1. hydroxylated monoclinic ZrO2(-111), with 4.5 bridging OH per nm², reaction Hf(NMe2)4 → Hf(NMe2)3* + NMe2* (Hf(NMe2)4 = tetrakis(dimethylamido)hafnium), 1.33 nm² cell: r²SCAN+rVV10 (remark: this method missed its lab check on barriers) E_TS relative to the separated reactants -1.68 eV
2. W(110) (clean surface), reaction HfCl4 → HfCl3* + Cl* at a full inhibitor layer of acetylacetone (enol) (bound by Hacac → C5H7O2* + ½ H2; 2.7 per nm²), 1.48 nm² surface unit cell: rev-vdW-DF2//r²SCAN+rVV10 (remark: not checked against measurements; from a constrained structure, not a true saddle; the top may be a constrained point on the way into the layer) E_TS relative to the separated reactants 0.36 eV, transition-state energy difference between the inhibited and uninhibited surfaces (inhibited − uninhibited, each at its best site) 2.98 eV
3. a-SiO2 (4.1 OH/nm²), reaction O-[C5H13O2Si]* + MoOCl4 → O-MoCl4(O[C5H13O2Si])* at a full inhibitor layer of trimethoxy(propyl)silane (bound by Si(nPr)(OMe)3 + H* → SiC5H13O2* + CH4O; 2.8 per nm²), less one molecule per cell,, 1.45 nm² surface unit cell: optB88-vdW//r²SCAN+rVV10 (remark: not checked against measurements; an unconfirmed saddle; one patch of a glass that a learned potential made; the slab has a lower form) E_TS relative to the separated reactants 1.32 eV, ΔE‡ (from the adsorbed state) 2.55 eV
4. TiN(111), with a full layer of O in the places of the next N, and H on one O in three, carrying the product of O-H* + RuO4 → O* and (RuO4·H)*, reaction RuO3(OH)* + H2 → RuHO2(OH)2*, 0.93 nm² surface unit cell: rev-vdW-DF2//r²SCAN+rVV10 (remark: not checked against measurements; the reference surface relaxed to a lower form) E_TS relative to the separated reactants 0.16 eV, ΔE, separated reactants → adsorbed products -1.11 eV
5. Cu(111) (clean surface), reaction MoCl5 → MoCl4* + Cl* at a full inhibitor layer of 3-hexyne (bound by hexyne → C6H9* + ½ H2; 2.7 per nm²), 1.48 nm² surface unit cell: optB88-vdW//r²SCAN+rVV10 (remark: not checked against measurements; from a constrained structure, not a true saddle; the inhibitors move aside, over an unknown barrier) E_TS relative to the separated reactants -1.98 eV, transition-state energy difference between the inhibited and uninhibited surfaces (inhibited − uninhibited, each at its best site) 0.46 eV
6. bare Ru(0001), reaction Hf(NO3)4 → HfN4O12* (with its ring open) at a full inhibitor layer of acetic acid (bound by AcOH → C2H3O2* + ½ H2; 7.6 per nm²), less one molecule per cell,, 1.57 nm² cell: r²SCAN+rVV10 (remark: not checked against measurements; the top may be a constrained point on the way into the layer) E_TS relative to the separated reactants -0.42 eV
7. a-Si3N4 slab terminated by NH2 (4.3 nm⁻²) and NH (4.3 nm⁻²), reaction N-H* + TiCl4 → N-TiCl3* + HCl at a full inhibitor layer of acetylacetone (enol) (bound by Hacac + NH2* → C5H7O2* + NH3; 3.4 per nm²), less one molecule per cell,, 1.16 nm² surface unit cell: r²SCAN+rVV10 (remark: not checked against measurements; its edge-sharing tetrahedra may be unusually reactive; one patch of a glass that a learned potential made; the slab has a lower form) E_TS relative to the separated reactants 0.89 eV, ΔE‡ (from the adsorbed state) 2.02 eV, ΔE, separated reactants → adsorbed products 0.76 eV, E(separated products) − E(separated reactants) 0.50 eV
8. a-Al2O3 (7.2 OH/nm²), reaction [C4H12NSi]* + Mo(PhEt)2 → [C4H12NSi]Mo(PhEt)* + PhEt (Mo(PhEt)2 = bis(ethylbenzene)molybdenum) at a full inhibitor layer of bis(dimethylamino)dimethylsilane (bound by SiMe2(NMe2)2 + H* → SiC4H12N* + C2H7N; 1.8 per nm²), 1.11 nm² surface unit cell: r²SCAN+rVV10 (remark: not checked against measurements; from a constrained structure, not a true saddle; one patch of a glass that a learned potential made; the slab has a lower form) E_TS relative to the separated reactants 1.31 eV
9. organosilicate glass (SiCOH) with 25% of its bridges as Si-CH2-Si (Si32C16O48H32 model), reaction Si-C + H2O → Si-OH + H-C of one molecule with one Si-C bond, lowest value found among bonds of this type: PBE0-D3(BJ) on r²SCAN+rVV10 geometries (remark: barely checked against measurements; the glass is a bond-switching model; probably about 0.2 eV too low, to judge by coupled cluster on molecules) energy of the activated complex relative to the free gas and the bare glass 1.59 eV
10. amorphous HfO2, reaction Hf-O + H2 → Hf-H + H-O of one molecule with one Hf-O bond, lowest found in a search over such bonds: r²SCAN+rVV10 (remark: barely checked against measurements; a learned potential made the glass; probably about 0.2 eV too low, to judge by coupled cluster on molecules; the search is unsure in glasses with a metal; the attacked bond doesn't fully break; a higher saddle may lie on the way) energy of the activated complex relative to the free gas and the bare glass 0.60 eV
11. Mo(110) (clean surface), reaction Mo(NtBu)2(NMe2)2 → Mo(NtBu)2(NMe2)* + NMe2* (Mo(NtBu)2(NMe2)2 = bis(tert-butylimido)bis(dimethylamido)molybdenum) at a full inhibitor layer of acetylacetone (enol) (bound by Hacac → C5H7O2* + ½ H2; 3.3 per nm²), less one molecule per cell,, 1.54 nm² surface unit cell: rev-vdW-DF2//r²SCAN+rVV10 (remark: not checked against measurements) E_TS relative to the separated reactants 1.11 eV, ΔE‡ (from the adsorbed state) 1.90 eV, transition-state energy difference between the inhibited and uninhibited surfaces (inhibited − uninhibited, each at its best site) 5.13 eV
12. amorphous MoO3 with 4.1 OH per nm² (a model of molybdenum's native oxide), reaction O-H* + Ru(chd)(CO)3 → O-Ru(CO)3(chd·H)* (Ru(chd)(CO)3 = tricarbonyl(1,3-cyclohexadiene)ruthenium), 1.46 nm² cell: optB88-vdW//r²SCAN+rVV10 (remark: r2SCAN+rVV10 missed its lab check on barriers; one patch of a glass that a learned potential made) E_TS relative to the separated reactants -0.15 eV